Calculated properties

## LaScPtSi2 (I-4m2)
HSE results
computed band gap: 0.00 eV

## ZrVWSi6 (Fmm2)
GGA-PBEsol results
computed band gap: 0.00 eV

## Hf4MoPd (P4/mmm), at the lattice parameters of Ti4MoPd
vdW-DF3-opt1 results
computed band gap: 0.00 eV

## Mg2CdZnO4 (R3m), +2% uniaxial strain along [0001]
HSE results
computed band gap: 2.93 eV

## Hf2N2AtBr (C2/c)
HSE06+D3(BJ) results
computed band gap: 2.88 eV

## AuGaO2 (R-3m), under 20 GPa pressure
r²SCAN results
computed band gap: 0.41 eV

## Ba3GeSn2O9 (P-3m1)
HSE results
computed band gap: 2.11 eV

## Bi2S2Se (Pnnm)
HSE results
computed band gap: 1.26 eV

## NaBrF2 (P63/mmc), under 12 GPa pressure
GW (G0W0 from r2SCAN) results
computed band gap: 4.55 eV

## ordered FeSn0.5Si0.5 (Immm)
r²SCAN results
computed band gap: 0.00 eV

## Rb4AuCl3 (Cmmm), at the lattice parameters of Rb4AuBr3
AM05 results
computed band gap: 3.47 eV

## Pt2AuCu (P4/mmm)
r²SCAN results
computed band gap: 0.00 eV

## A15 Mo3Al (Pm-3n)
r²SCAN results
computed band gap: 0.00 eV
observed: band gap = 0 eV (A15, a metal, no gap)

## K2PF5 (I4mm)
HSE results
computed band gap: 6.41 eV

## CuRh2Zn (I-4m2)
HSE results
computed band gap: 0.00 eV

## Rb2PdF5 (P4/mmm), -2.4% biaxial strain parallel to (100)
MS0 results
computed band gap: 0.00 eV